## PtGe32Si31 (P-43m), (310) surface
r²SCAN results
surface energy: 1.39 J/m^2

## vanadium molybdenum boride (VMoB$_{2}$) (Amm2, #38), (013) slab
r2SCAN+rVV10 results
surface energy: 3.72 J/m^2